First-principles data

Formula	Space group	Case	Theory	Remark	Result
Ge2HfTiO6	Amm2	-	LDA+U	-	orientationally averaged effective hole mass (harmonic average) 0.696 m_0
ordered InP0.8As0.2	R3m	shear strain of +6.75% between the [0001] and [1-100] directions	r2SCAN meta-GGA	-	orientationally averaged effective hole mass (harmonic average) 0.138 m_0; E_strain 10.23 meV/atom; τ 1.835 GPa
Al6As5Sb	P3m1	-	DFT (PBE)	-	orientationally averaged effective hole mass (harmonic average) 0.275 m_0
TiHf2S6	C2/m	+2% (001) biaxial strain	DFT-LDA	-	orientationally averaged effective hole mass (harmonic average) 0.665 m_0; E_strain 8.798 meV/atom; avg. in-plane stress (+ = tension) 3.489 GPa
AlGaO3	R32	same cell size and shape as InAlO3	DFT-LDA	doubtful	orientationally averaged effective hole mass (harmonic average) 1.662 m_0
Li2GeMoO6	R-3	4 GPa	DFT (PBEsol)	-	orientationally averaged effective hole mass (harmonic average) 1.847 m_0
FeS2	Pnnm	same cell size and shape as FeSe2	DFT (PBE)	doubtful	orientationally averaged effective hole mass (harmonic average) 2.067 m_0
HfGeO4	I41/a	-	DFT (PBE)	doubtful	orientationally averaged effective hole mass (harmonic average) 1.429 m_0